First-principles data

With PBE0, we obtain for orthorhombic Pb3Zr2TiO9 in Amm2 a theoretical smallest direct gap of 4.766 eV.
With LDA, we obtain for rhombohedral Mn2ZrSnO6 in R3 (remark: doubtful) a hole mass (harmonic mean over directions) of 7.069 m_e.
With PBE, we obtain for CsCl-type ruthenium monosilicide in Pm-3m a density of states within about 0.2 eV of the Fermi level of 0.127 states/eV per atom, a shear modulus (Hill average) of 106.7 GPa, a Young's modulus (Hill average) of 281.0 GPa, an elastic constant C11 of 498.2 GPa, an elastic constant C12 of 133.6 GPa and an elastic constant C44 of 73.41 GPa.
Calculations on hexagonal Ru9Rh in P-6m2 (ε_biax = -1.2% in the (0001) plane) with PBEsol yield a volume of 13.1 Å³/atom.
Calculations on MnCoTe2 in P-3m1 with PBE yield a mean distance to the nearest neighbour of 2.695 Å, a lattice constant c of 5.376 Å and a mean distance from the Co site to its 8 nearest neighbours of 2.699 Å.
Calculations on MgTeO in R3 with MACE-MPA-0 (machine-learned potential) yield a bulk modulus of 54 GPa.
With PBE, we obtain for Ta3Mo4 in C2/m a volume of 16.7 Å³/atom.
Calculations on monoclinic TaTiSi2 in P21/m with PBE yield a formation energy of -0.61 eV/atom.